galaxite (MnAl2O4), ε_biax = -2.4% in the (001) plane by DFT (r2SCAN) => largest spin moment on one atom 4.431 μB, energy relative to the unstrained cell 9.658 meV/atom, mean in-plane stress, positive in tension -6.495 GPa; vs observed: unstrained MnAl2O4 (spinel, Fd-3m): ordered moment = 3.7 μB (for Mn, neutron diffraction)